{"compound": "interstitial H near the interface of amorphous HfO2 on amorphous InGa3Zn2O8", "system": "0.9 Å into the amorphous InGa3Zn2O8 from interface 1, bonded to 1 O at charge +1, bonded to 1 O at charge -1", "method": "DFT (r2SCAN)", "remark": "one site in one model; shallow levels aren't counted", "stable charge q between the valence and conduction band edges of a-InGa₃Zn₂O₈ [e]": 1}